Co3Al (space group P-3m1) by PBE -> mean atomic volume 11.6 Å^3/atom
AgNiAl2 (space group R3m) by PBEsol -> average DOS within approximately ±0.2 eV of the Fermi level 0.495 states/eV per atom, ⟨v_F⟩ 5.268 10⁵ m/s
AgCuPdSn (space group F-43m) by WC -> average DOS within approximately ±0.2 eV of the Fermi level 0.322 states/eV per atom, ⟨v_F⟩ 10.31 10⁵ m/s
Ni3Cu3Sn2 (space group Pmm2), at 6 GPa by PBE -> mean atomic volume 13.2 Å^3/atom
TiWSn4 (space group Fdd2), under biaxial strain of +4.5% in the (001) plane by PBEsol -> lattice constant a 5.792 Å, unit-cell parameter b 9.985 Å, length of lattice vector c 18.29 Å, ρ 8.873 g/cc, avg. NN distance r_NN 2.850 Å, minimum distance from W to its nearest neighbors 2.806 Å
TiWNi2Si4 (space group P2/m), at 2 GPa by PET-OMat-S (machine-learned potential) -> mean atomic volume 13.2 Å^3/atom
LuScSi2O7 (space group C2), -0.75% strain applied along the [100] axis by PBE -> d_max from Lu to its first coordination shell 2.309 Å, ⟨ε_⊥⟩ 0.242 %
Lu4Ti3O12 (space group R-3), -2% biaxial strain in the (0001) plane by PBE0 -> calculated electronic band gap 5.39 eV
BaSrSi4 (space group P2/m) by WC -> average DOS within approximately ±0.2 eV of the Fermi level 0.256 states/eV per atom
L10 AuCu by EAM (force field) (remark: without LO-TO splitting) -> ω_max(Γ) 214 cm-1
SnGeSi4 (space group Imm2) by HSE06@PBE -> calculated smallest valence-to-conduction band gap at the same k-point 0.902 eV
Sr3HfTiO7 (space group I4mm), biaxially strained by +2.4% in the (001) plane, cell otherwise fixed by PBEsol -> calculated smallest valence-to-conduction band gap at the same k-point 2.062 eV
Cu2WS4, 2D sheet, in-plane uniaxial ε = +4%, ⊥ shortest lattice translation by PBEsol -> frequency of the lowest Γ-point optical mode (negative values denote imaginary frequencies) 95.34 cm-1
Ba2TaSnO6 (space group P4/mmm) by PBEsol -> bulk elastic modulus 135 GPa
Li2BiAsF12 (space group P-1) by PBEsol -> calculated electronic band gap 2.58 eV
Li2TaNbO6 (space group C2), -0.5% uniaxial strain along [010] by PBE -> mean atomic volume 12.5 Å^3/atom
ZrMoS5 (space group Pm), under 4 GPa by PBE -> mean atomic volume 21.5 Å^3/atom
TiN (space group P6_3/mmc), using the ZrN cell parameters by vdW-DF-C09 (remark: doubtful) -> ⟨v_F⟩ 2.871 10⁵ m/s
ScAl3O6 (space group P-3m1), -3% biaxial strain in the (0001) plane, other dimensions held by PBEsol -> static k value 13.1
Mg3Zn4O7 (space group Imm2) by MACE-MPA-0+D3(BJ) (machine-learned potential) -> ΔE_f -2.11 eV atom⁻¹
InGaY2N4 (space group Pm) by HSE06@PBE -> calculated electronic band gap 1.55 eV
NbNiSi2 (space group Pmm2) by PBEsol -> ρ 6.350 g/cc, avg. NN distance r_NN 2.411 Å, lattice constant a 3.548 Å, unit-cell parameter b 13.18 Å, length of lattice vector c 4.649 Å, average first-shell bond length around the Nb site 2.788 Å
Co3Pt2Ni3 (space group P4mm) by MACE-MPA-0 (machine-learned potential) -> bulk elastic modulus 212 GPa
β-HfNCl, under biaxial strain of +0.8% in the (0001) plane by PET-OMAD-S+D3(BJ) (machine-learned potential) -> mean atomic volume 16.2 Å^3/atom